DFT results

| Compound | Symmetry | System | Method | Remark | Result |
|---|---|---|---|---|---|
| bare monoclinic HfO2(-111) | - | C atom (in C6H18N3Zr; bonded to 3 H and N; one of 6 alike) of the adsorbed product of the step Zr(NMe2)4 → Zr(NMe2)3* + NMe2*, coverage 0.76 per nm² | r2SCAN on r2SCAN+rVV10 geometries | the product may have lower forms | ground-state QTAIM charge of C 0.29 e; Bader charge of C with the core hole (hole charge included) -0.80 e; Bader electron gain ΔN of the adsorbate in response to core ionization (overestimates the transferred charge) 0.17; spread of the C 1s initial-state shifts across like atoms (highest minus lowest) 0.40 eV |
| NH2/NH3-terminated GaN(0001) (3:1, one adsorbate on each top Ga atom) | - | C atom (in CHO2, which has no bond to the surface; bonded to H and 2 O) of reacted HCOOH (split into CHO2 (with no bond to the surface) and H (on N)), coverage = 0.95/nm2 | r2SCAN on r2SCAN+rVV10 geometries | the slab has an unscreened polarization field; other products may be lower; less sure, as electrons probably drifted into a level that the hole pulls down | Bader charge of C with the core hole (hole charge included) 0.49 e; Bader electron gain ΔN of the adsorbate in response to core ionization (overestimates the transferred charge) 0.16 |
| Ni(111) (clean surface) | - | C atom (in C2H5S; bonded to 2 H, C and S) of reacted EtSH (split into C2H5S (on Ni) and H (on Ni)), coverage = 1.20/nm2 | r2SCAN on r2SCAN+rVV10 geometries | other products may be lower | ground-state QTAIM charge of C -0.07 e; Bader charge of C with the core hole (hole charge included) -1.05 e; Bader electron gain ΔN of the adsorbate in response to core ionization (overestimates the transferred charge) 0.69 |
| fully H-covered Si(110) (one terminal H per top Si) | - | C atom (in C5H3F6O2; bonded to 2 C and O) of reacted hexafluoroacetylacetone (enol) (turned into C5H3F6O2 (with H from the slab, on Si)), coverage = 0.80/nm2 | r2SCAN on r2SCAN+rVV10 geometries | other products may be lower | ground-state QTAIM charge of C 0.49 e |
| pristine β-Si3N4(10-10) | - | C atom (bonded to 2 H, C and S) of intact adsorbed EtSH, coverage = 0.76/nm2 | r2SCAN on r2SCAN+rVV10 geometries | less sure, as electrons probably drifted into a level that the hole pulls down | Bader charge of C with the core hole (hole charge included) -1.02 e; Bader electron gain ΔN of the adsorbate in response to core ionization (overestimates the transferred charge) 0.19 |
| bare AlN(10-10) | - | C atom (in C2H5; bonded to 3 H and C) of reacted AlEt3 (split into C4H10Al (on Al and N) and C2H5 (on Al)), coverage 1.08 per nm² | r2SCAN on r2SCAN+rVV10 geometries | other products may be lower | ground-state QTAIM charge of C -0.13 e; Bader charge of C with the core hole (hole charge included) -1.17 e; Bader electron gain ΔN of the adsorbate in response to core ionization (overestimates the transferred charge) 0.18 |
| Si0.5Ge0.5(100), with OH on each dimer's Si and H on its Ge, on alternate sides of the row | - | C atom (in C3H9Si; bonded to 3 H and Si; one of 3 alike) of reacted SiHMe3 (split into C3H10OSi (with OH from the slab, with no bond to the surface) and H (on Si)), coverage 0.82 per nm² | r2SCAN on r2SCAN+rVV10 geometries | one random arrangement of the alloy; other products may be lower | ground-state QTAIM charge of C -0.74 e; Bader charge of C with the core hole (hole charge included) -1.39 e; Bader electron gain ΔN of the adsorbate in response to core ionization (overestimates the transferred charge) 0.09; spread of the C 1s initial-state shifts across like atoms (highest minus lowest) 0.28 eV |
| bare NiSi (010) substrate (Pnma axes, b < a, c) | - | C atom (bonded to H, C and N, and to Ni of the surface) of intact adsorbed pyrrole, coverage = 0.89/nm2 | r2SCAN on r2SCAN+rVV10 geometries | the thin slab distorts; the surface is metastable, as it has a lower form | ground-state QTAIM charge of C 0.06 e; Bader charge of C with the core hole (hole charge included) -0.90 e; Bader electron gain ΔN of the adsorbate in response to core ionization (overestimates the transferred charge) 0.78 |
| a-SiO2 with F coverage of 4.1 nm⁻² | - | C atom (bonded to 3 H and N; one of 3 alike) of intact adsorbed NMe3, coverage = 0.69/nm2 | r2SCAN on r2SCAN+rVV10 geometries | one small patch, and a learned potential made the glass; the surface is metastable, as it has a lower form | ground-state QTAIM charge of C 0.25 e; Bader charge of C with the core hole (hole charge included) -0.79 e; Bader electron gain ΔN of the adsorbate in response to core ionization (overestimates the transferred charge) 0.08; spread of the C 1s initial-state shifts across like atoms (highest minus lowest) 0.05 eV |
| 4H-SiC | P63mc | C on Si's site next to Sc on Si's site, 4H polytype, charge -1, on the Si site with 4 C at 1.88 to 1.89 Å | r²SCAN | - | net atomic charge from Bader analysis for one C atom 1.1 Å from the center of the defect -1.88 e; net atomic charge from Bader analysis for one C atom 1.5 Å from the center of the defect 0.09 e; C Bader charge (mean of 2 atoms, 2.3 Å from defect centre) -2.02 e; Si Bader charge (mean of 2 atoms, 2.6 Å from defect centre) 2.71 e; net atomic charge from Bader analysis for one C atom 2.6 Å from the center of the defect -2.64 e; net atomic charge from Bader analysis for one C atom 2.7 Å from the center of the defect -2.64 e |
| Co(0001) (clean surface) | - | C atom (bonded to 3 H and C) of intact adsorbed BuSH, coverage = 1.19/nm2 | r2SCAN on r2SCAN+rVV10 geometries | at best metastable, as a reacted form is lower | ground-state QTAIM charge of C 0.01 e |
| (111)-oriented bixbyite In2O3 with a bare surface | - | C atom (bonded to N and 2 C) of intact adsorbed aniline, coverage = 0.56/nm2 | r2SCAN on r2SCAN+rVV10 geometries | - | ground-state QTAIM charge of C 0.29 e; Bader charge of C with the core hole (hole charge included) -0.84 e; Bader electron gain ΔN of the adsorbate in response to core ionization (overestimates the transferred charge) 0.20 |
| bare W(110) | - | C atom (in C2H6Ga; bonded to 3 H and Ga, and to W of the surface) of the adsorbed product of the step GaMe3 → GaMe2* + Me*, coverage 0.88 per nm² | r2SCAN on r2SCAN+rVV10 geometries | the product may have lower forms | ground-state QTAIM charge of C -0.54 e; Bader charge of C with the core hole (hole charge included) -1.25 e; Bader electron gain ΔN of the adsorbate in response to core ionization (overestimates the transferred charge) 0.62 |
| Ir(111), with a quarter layer of O in fcc hollows (2×2) | - | C atom (bonded to 2 H and 2 C) of intact adsorbed EtCOOH, coverage 0.98 per nm² | r2SCAN on r2SCAN+rVV10 geometries | at best metastable, as a reacted form is lower | ground-state QTAIM charge of C 0.07 e |
| Cu(100) (clean surface) | - | C atom (bonded to 3 H and N; one of 4 alike) of intact adsorbed SiMe2(NMe2)2, coverage = 0.99/nm2 | r2SCAN on r2SCAN+rVV10 geometries | - | ground-state QTAIM charge of C 0.26 e |
| bare Ge(100), with buckled dimers (p(2×2)) | - | C atom (in CO; bonded to O, and to Ge of the surface) of reacted W(CO)6 (split into C5O5W (on Ge) and CO (on Ge)), coverage 0.78 per nm² | r2SCAN on r2SCAN+rVV10 geometries | other products may be lower | ground-state QTAIM charge of C 0.92 e |